Computed values

O3 adsorbed on Ir(111) precovered with 1.2 (MeCp) per nm², 1.61 nm² cell; rev-vdW-DF2 (remark: an adsorbed state may be short-lived; it may split as it lands); shortest O-Ir distance (adsorbate O, surface Ir): 1.99 Å; max. O-O bond length (adsorbate): 1.48 Å